Q: What does transition-state theory on rev-vdW-DF2//r²SCAN+rVV10 give for the reaction Hf(NMe2)4 → C8H23HfN4* + H* (by C-H scission, on the surface's metal atoms; Hf(NMe2)4 = tetrakis(dimethylamido)hafnium) at a full inhibitor layer of aniline (bound by aniline → C6H6N* + ½ H2; 3.9 per nm²) on bare cubic TaN(100), distorted (1.54 nm² cell, gas at 10 Pa) (remark: not checked against measurements; a product has no bond to the surface, and might desorb; from a constrained structure, not a true saddle; its electronic state is in doubt; the ideal slab's distortion is peculiar to this cell; with estimated vibrations)?
A: The log10 of the reverse rate constant in s⁻¹ at 250 °C is -6.9.

Task: estimate the optB88-vdW//r²SCAN+rVV10 result for the reaction LaCp3 → La(C5H5)2* + C5H5* (LaCp3 = tris(cyclopentadienyl)lanthanum) on clean TiN(100) (cell footprint 1.16 nm²) (remark: r2SCAN+rVV10 missed its lab check on barriers; crowded by its periodic images; the path was followed in a higher electronic state).
Answer: activation barrier from the adsorbed state 0.47 eV and transition-state level, with the zero of energy at the separated reactants -0.83 eV

Task: estimate the transition-state theory on HSE06-D3(BJ)//r²SCAN+rVV10 result for the reaction O-H* + ZrCl4 → O-ZrCl3* + HCl at a full inhibitor layer of (dimethylamino)trimethylsilane (bound by SiMe3(NMe2) + H* → SiC3H9* + C2H7N; 2.5 per nm²) on a-HfO2 with a surface OH coverage of 6.7 per nm² (surface cell area 1.19 nm², p = 10 Pa) (remark: not checked against measurements; one patch of a glass that a learned potential made; with estimated vibrations).
Answer: Arrhenius activation energy E_a with the adsorbed state as initial state, T = 250 °C 0.95 eV, log10[k(250 °C)/s⁻¹] for the adsorbed precursor state reacting 3.9, log10 of the reverse rate constant in s⁻¹ at 250 °C 10.0 and log10 of the reactive sticking coefficient at 250 °C -1.0

Task: estimate the transition-state theory on r²SCAN+rVV10 result for the reaction Ir(MeCp)(chd) → C12H14Ir* + H* (by C-H scission; Ir(MeCp)(chd) = (1,3-cyclohexadiene)(methylcyclopentadienyl)iridium) at a full inhibitor layer of aniline (bound by aniline → C6H6N* + ½ H2; 5.4 per nm²) on clean copper (111) surface (surface cell area 1.48 nm², p = 10 Pa) (remark: not checked against measurements; a surface atom is drawn up, over an unknown barrier; from a constrained structure, not a true saddle; the final products' energy is unknown; with estimated vibrations).
Answer: log10 of the net rate per site in s⁻¹ at 150 °C, for this reaction in the absence of competing ones -29.7, log10 of the net rate per site in s⁻¹ at 250 °C, for this reaction in the absence of competing ones -24.3 and log10 of the net rate per site in s⁻¹ at 350 °C, for this reaction in the absence of competing ones -20.5

Q: What does transition-state theory on rev-vdW-DF2//r²SCAN+rVV10 give for the reaction Mo(PhEt)2 → C16H19Mo* + H* (by C-H scission; Mo(PhEt)2 = bis(ethylbenzene)molybdenum) at a full inhibitor layer of aniline (bound by aniline → C6H6N* + ½ H2; 2.7 per nm²) on clean tungsten (110) surface (surface cell area 1.48 nm², p = 10 Pa) (remark: not checked against measurements; a structure isn't fully relaxed; assumes that the H is carried off; with estimated vibrations)?
A: The log10 of the net rate per site in s⁻¹ at 150 °C, for this reaction in the absence of competing ones is -4.1, the log10 of the net rate per site in s⁻¹ at 250 °C, for this reaction in the absence of competing ones is -3.9 and the log10 of the net rate per site in s⁻¹ at 350 °C, for this reaction in the absence of competing ones is -3.8.

Task: estimate the rev-vdW-DF2//r²SCAN+rVV10 result for bis(cyclopentadienyl)cobalt adsorbed on a full inhibitor layer of butanethiol (bound by BuSH → C4H9S* + ½ H2; 5.7 per nm²), less one molecule per cell, on clean ruthenium (0001) surface (cell footprint 1.57 nm²) (remark: not checked against measurements).
Answer: E_ads of the molecule (negative = bound) -0.46 eV

Task: estimate the rev-vdW-DF2//r²SCAN+rVV10 result for the reaction Co(C5H5)* + H2 → CoH(C5H5)* + H* (with that H on an atom that held the fragment) on amorphous Si3N4 with 4.3 NH2 and 4.3 NH per nm², carrying the product of N-H* + CoCp2 → N-Co(C5H5)* + CpH (cell footprint 1.16 nm²) (remark: not checked against measurements; a bond of the adsorbed molecule is much longer than in the gas; includes a rearrangement of the surface; its edge-sharing tetrahedra may be unusually reactive; one patch of a glass that a learned potential made; the precursor's own reaction is doubtful; the reference surface relaxed to a lower form; the slab has a lower form).
Answer: activation barrier from the adsorbed state 0.77 eV

Q: What does r²SCAN+rVV10 give for the reaction Cl* + HfCp(NMe2)3 → NMe2* + Hf(C5H5)Cl(NMe2)2 (HfCp(NMe2)3 = (cyclopentadienyl)tris(dimethylamido)hafnium) on (101) surface of α-cristobalite SiO2 with an areal chlorine density of 4.9 nm⁻² (cell footprint 1.63 nm²)?
A: The lower bound on the imaginary frequency of the transition state is 75 cm^-1 and the zero-point energy difference between the transition state and the separated reactants is 0.07 eV.

Task: estimate the r²SCAN+rVV10 result for the reaction C5H5N* + H2O → C5H5NO + 2 H* at a full inhibitor layer of pyridine (bound by pyridine → C5H4N* + H*; 2.0 per nm²) on native oxide of molybdenum, modeled as amorphous MoO3 with 4.1 OH per nm² (cell footprint 1.46 nm²) (remark: one patch of a glass that a learned potential made).
Answer: length of the new H-O bond in the product (shortest of 3) 0.97 Å and length of the new H-O bond in the product (longest of 3) 0.98 Å